DFT results

| formula | case | functional | remark | ΔE_r for forming the adsorbed products from the non-interacting reactants [eV] | reaction energy from the separated reactants to the separated products [eV] |
|---|---|---|---|---|---|
| a-HfO2 slab with 6.7 surface OH per nm² | reaction [C3H3N2]H* + Hf(NMe2)4 → [C3H3N2]Hf(NMe2)3* + HNMe2 (Hf(NMe2)4 = tetrakis(dimethylamido)hafnium) at a full inhibitor layer of imidazole (bound by imidazole + OH* → C3H3N2* + H2O; 3.3 per nm²), less one molecule per cell,, 1.19 nm² cell | optB88-vdW//r2SCAN+rVV10 | not checked against measurements; one patch of a glass that a learned potential made; other bonds change too | -2.35 | -1.82 |